Computed values

1. bare TiN(100) slab, bis(ethylbenzene)molybdenum adsorbed on a full inhibitor layer of butanal (bound by butanal → C4H7O* + ½ H2; 5.6 per nm²), less one molecule per cell,, in-plane cell area 1.78 nm²: rev-vdW-DF2//r²SCAN+rVV10 (remark: not checked against measurements) energy change on adsorption of the intact molecule (negative if bound) -0.77 eV
2. a-SiO2 with a surface OH coverage of 4.1 per nm², AlCl3 adsorbed on a full inhibitor layer of (dimethylamino)trimethylsilane (bound by SiMe3(NMe2) + H* → SiC3H9* + C2H7N; 2.8 per nm²), in-plane cell area 1.45 nm²: HSE06-D3(BJ)//r²SCAN+rVV10 (remark: not checked against measurements; one patch of a glass that a learned potential made; the slab has a lower form) energy change on adsorption of the intact molecule (negative if bound) -0.96 eV
3. bare tungsten(110), bis(ethylbenzene)molybdenum adsorbed on a full inhibitor layer of pyridine (bound by pyridine → C5H4N* + ½ H2; 4.7 per nm²), in-plane cell area 1.48 nm²: r²SCAN+rVV10 (remark: not checked against measurements; a structure isn't fully relaxed) energy change on adsorption of the intact molecule (negative if bound) -0.78 eV
4. a-HfO2 with a surface OH coverage of 6.7 per nm², bis(cyclopentadienyl)dimethylhafnium adsorbed on a full inhibitor layer of (dimethylamino)trimethylsilane (bound by SiMe3(NMe2) + H* → SiC3H9* + C2H7N; 2.5 per nm²), less one molecule per cell,, in-plane cell area 1.19 nm²: rev-vdW-DF2//r²SCAN+rVV10 (remark: not checked against measurements; one patch of a glass that a learned potential made) energy change on adsorption of the intact molecule (negative if bound) -0.87 eV
5. bare Ru(0001), HfCl4 adsorbed on a full inhibitor layer of aniline (bound by aniline → C6H6N* + ½ H2; 1.9 per nm²), less one molecule per cell,, 1.57 nm² cell: r²SCAN+rVV10 (remark: not checked against measurements) energy change on adsorption of the intact molecule (negative if bound) -3.45 eV
6. a-Si3N4 slab terminated by NH2 (4.3 nm⁻²) and NH (4.3 nm⁻²), MoCl5 adsorbed on a full inhibitor layer of pivalic acid (bound by tBuCOOH + NH2* → C5H9O2* + NH3; 3.4 per nm²), less one molecule per cell,, in-plane cell area 1.16 nm²: HSE06-D3(BJ)//r²SCAN+rVV10 (remark: not checked against measurements; one patch of a glass that a learned potential made; the slab has a lower form) energy change on adsorption of the intact molecule (negative if bound) -1.20 eV
7. a-TiO2 with a surface OH coverage of 4.1 per nm², bis(ethylcyclopentadienyl)ruthenium adsorbed on a full inhibitor layer of butanethiol (bound by BuSH + OH* → C4H9S* + H2O; 2.7 per nm²), less one molecule per cell,, in-plane cell area 1.46 nm²: r²SCAN+rVV10 (remark: not checked against measurements; one patch of a glass that a learned potential made) energy change on adsorption of the intact molecule (negative if bound) -0.84 eV
8. bare molybdenum(110), MoCl5 adsorbed on a full inhibitor layer of trichloro(propyl)silane (bound by Si(nPr)Cl3 → SiC3H7* + 3 Cl*; 2.0 per nm²), less one molecule per cell,, in-plane cell area 1.54 nm²: r²SCAN+rVV10 (remark: not checked against measurements; the inhibitors move aside, over an unknown barrier; the reference layer relaxed to a lower form) energy change on adsorption of the intact molecule (negative if bound) -5.50 eV